Simulation summary

With r2SCAN+rVV10, we obtain for TMCS on bare Al(111) (associative (non-dissociative) adsorption at 0.91 nm⁻²) an adsorption-induced deformation energy of the surface of 0.00 eV, an adsorbate preparation energy of 0.00 eV, an adsorbate-slab interaction energy, excluding deformation energies of -0.38 eV and a nonlocal correlation contribution to the adsorption energy (dispersion) of -0.25 eV. With rev-vdW-DF2, we obtain for the reaction Ti(N(CH3)2)(NH2)(Cp)* → Ti(N(CH3)2)(Cp)* + NH2* on N/Ti-terminated TiN(100) (remark: this method missed its lab check) an activation barrier relative to the adsorbed reactant of 1.39 eV. With ωB97M-V/SMD//B3LYP-D4, we obtain for the second reaction intermediate (IM2) in the aqueous-phase Ge–O scission of the GeO2 model cluster GeF3-OGe(OH)3 by HF (3 further explicit waters, etchant at 1 mol/L, associative path; at this point: adduct) a Wiberg index of the scissile Ge–O bond to the leaving group of 0.62, an intrinsic atomic orbital partial charge on the central germanium atom of 1.84 e and a net atomic charge of the leaving O from IAO population analysis of -0.95 e. With r2SCAN+rVV10, we obtain for an anatase cell of 8 TiO2 units in which aluminum replaces 4 of the titanium atoms and 2 oxygen atoms are missing (most stable of the configurations tested, unstressed, P1 space group, axes in the ideal anatase setting with a ≤ b) (remark: this method missed its lab check; the anatase cell is probably only metastable; the anatase cell is partly reconstructed) a soft TO mode frequency for E ∥ a of 61 1/cm, a b-axis soft-mode frequency of 61 1/cm, a soft TO mode frequency for E ∥ c of 478 1/cm, a Δε_soft/ε_ion along a of 0.13, a soft-mode fraction of the ionic dielectric constant along b of 0.21 and a relative contribution of the soft mode to the lattice dielectric constant along c of 0.09. With ωB97M-V/SMD//B3LYP-D4, we obtain for Si–O bond rupture in the Si(NH2)2(OH)-OSiH3 cluster model of silicon oxynitride on reaction with H2O in aqueous medium (in neat water with 3 additional explicit waters, associative route) (remark: this method missed its lab check) a ΔEel(separated reactants → reactant complex) of -36.3 kJ mol⁻¹, a relative electronic energy of TS1 (Si–O formation and 2 H transfers, separated reactants taken as zero) of 10.7 kJ mol⁻¹, an electronic energy of intermediate 1 (adduct) referenced to the infinitely separated reactants of -76.0 kJ mol⁻¹, a ΔE_elec of the H-transfer transition state TS2 vs. separated reactants of -45.1 kJ mol⁻¹, an electronic energy of the second intermediate (adduct) relative to the isolated reactants of -60.5 kJ mol⁻¹ and an electronic energy of the third transition state relative to the separated reactants (Si-O forms and H transfer) of -20.7 kJ/mol. With r2SCAN with HSE06 band edges, we obtain for As on O's site in alpha-Al2O3 (space group R-3c) (remark: an unsure finite-size correction; the host's gap may be too narrow; this method missed its lab check) a (5+/3+) level relative to the valence band maximum of 2.70 eV, a (5+/3+) level's depth below the conduction band minimum of 5.41 eV, a (3+/+) level relative to the valence band maximum of 3.49 eV and a (3+/+) level's depth below the conduction band minimum of 4.62 eV. Calculations on gaseous Mg(tBu)Cl with PBE0-D3(BJ) yield a d(Mg-C), centre to ligand of 2.111 Å, a d(Mg-Cl), centre to ligand of 2.196 Å, a q_IAO of the central Mg of 1.44 e and a central-atom Mg charge from Bader charge analysis of 1.58 e. With HSE06-D3(BJ)//r2SCAN+rVV10, we obtain for an inhibitor layer of pivalic acid (bound by tBuCOOH + OH* → C5H9O2* + H2O) on amorphous SiO2 with 4.1×10¹⁴ OH/cm² (1.45 nm² supercell) (remark: r2SCAN+rVV10 missed its lab check on layers' densities and losses; one patch of a glass that a learned potential made; the slab has a lower form) a saturated surface coverage, with filling stopped when sites run out or the energy gain per further molecule is more than 0.7 eV below that of the first of 2.8 molecules per nm². Calculations on a vacancy of Zr next to interstitial H in HfZrO4 (space group Pc) (polar orthorhombic phase, Hf and Zr in alternate (001) planes, charge -1, atom: O with 1 O at 1.49 Å, 1 Zr at 2.14 Å and 2 Hf at 2.22 to 2.80 Å, 2.1 Å from the defect) with HSE06 ΔSCF on r2SCAN geometries (remark: such values missed their lab check) yield an O 1s BE shift referenced to the same crystallographic site in the pristine host of 2.01 eV and an O 1s binding energy minus its site-averaged value in the defect-free lattice of 1.78 eV. Calculations on an O-vacancy defect near the Al2O3–In0.5Ga0.5As(001) (cation-terminated) interface (5.8 Å into the amorphous Al2O3 from interface 1, the upper cation-terminated (001) face of In0.5Ga0.5As against Al2O3, total charge +1, reaction: H in the O vacancy → the vacancy + H on a nearby anion) with HSE06 + transition-state theory with a kT/h prefactor (remark: one path at one site in one model; not checked against measurements) yield a common logarithm of the forward rate coefficient in s⁻¹, with zero-point correction, at 125 °C of -16.8 and a common logarithm of the forward rate coefficient in s⁻¹, with zero-point correction, at 400 °C of -4.4. With transition-state theory on optB88-vdW//r2SCAN+rVV10, we obtain for MoF6 adsorbed on bare W(110) surface (at a gas pressure of 10 Pa, in a 1.13 nm² simulation cell) (remark: not checked against measurements) a log10 θeq of the intact molecule at 250 °C, neglecting reactions of 0.0. Calculations on SiBr4(cr) (molecular crystal, space group Pa-3, 8 formula units per primitive cell) with PBE0-D4//rev-vdW-DF2 (remark: the same calculation in rev-vdW-DF2 missed its lab check on differences between like compounds; melting and decomposition are ignored) yield a log₁₀(P_sat/Pa) at -50 °C of -2.0, a log₁₀(P_sat/Pa) at 0 °C of 0.9, a log₁₀(P_sat/Pa) at 25 °C of 1.9, a log₁₀(P_sat/Pa) at 50 °C of 2.8 and a sublimation temperature at 1 Torr vapor pressure of 304 K. With HISS, we obtain for Zr on Hf's site next to a vacancy of O in monoclinic HfO2 (space group P21/c) (on the O site with 4 Hf neighbours at a mean 2.20 Å, net spin 1 μB at charge +1 and 0 μB at charge 0, in a metastable form at charge +1) (remark: the host also self-traps holes; such values missed their lab check) a vertical emission energy for radiative hole capture at charge state 0 of 3.25 eV and a vertical photoionization energy for hole emission from charge state +1 of 5.32 eV. Calculations on a Zn atom (with a share of the trapped electrons; neighbours O at 1.93, 2.02 and 2.13 Å; nearest metal Ga at 2.35 Å; 3.72 Å from the defect) at interstitial H (charge -1; as a hydroxyl; nearest metals Ga at 2.4 Å, Zn at 2.4 Å, Ga at 2.7 Å, Ga at 2.9 Å and Ga at 2.9 Å) in amorphous Ga-Zn oxide (Ga:Zn = 2:1) with r2SCAN meta-GGA (remark: such values missed their lab check; a learned potential made the glass; metals trap two of the electrons, and in HSE06 such forms are almost never as stable as charge +1; includes a lasting rearrangement of the glass) yield a C_Q(⁶⁷Zn) of -20.7 MHz and a η (EFG) of 0.63. With RPBE ΔSCF on r2SCAN+rVV10 geometries, we obtain for a Cl atom (in Cl3Mo; bonded to Mo, and to 3 Mo of the surface) of the adsorbed product of the step MoCl4* → MoCl3* + Cl* (earlier: MoCl5 dissociates at its bond to Cl) on pristine Mo(110) (at a coverage of 0.89/nm²) (remark: its lab check passed, but had no case like this; the product may have lower forms) a BE(Cl 2p3/2) relative to the Fermi edge with single-line experimental calibration of 199.57 eV. With ωB97M-V/SMD//B3LYP-D4, we obtain for aqueous-phase Si-N cleavage by HF + H3PO4 in Si(NH2)3-N(SiH3)2 (SiN cluster model) (associative route in 1 M pre-associated etchant with 3 extra explicit solvent waters) (remark: this method missed its lab check) a Gibbs free energy of association of the separated reactants into the reactant complex at 25 °C of 1.2 kJ mol⁻¹, a free energy of the Si–F bond-forming transition state TS1 relative to the isolated reactants at 25 °C of 3.9 kJ mol⁻¹, a free-energy difference at 25 °C (first intermediate, an adduct, minus separated reactants) of -49.0 kJ mol⁻¹, a relative free energy at 25 °C of the adduct formed as the second intermediate, with the sum of the isolated reactants set to zero of -72.6 kJ mol⁻¹, a Gibbs free energy of the third transition state (Si–O bond formation with 2 H transfers) relative to the separated reactants at 25 °C of -33.9 kJ mol⁻¹ and a free energy of adduct intermediate IM3 with respect to the isolated reactants at 25 °C of -134.9 kJ mol⁻¹.